{"formula": "delafossite AlCuO2", "sg": "R-3m", "case": "Ge atom occupying a Cu lattice site, 1 of 7 replaced", "xc": "AM05", "remark": "doubtful: it includes the strain energy of another functional's geometry", "ΔE_sub [eV]": 0.80}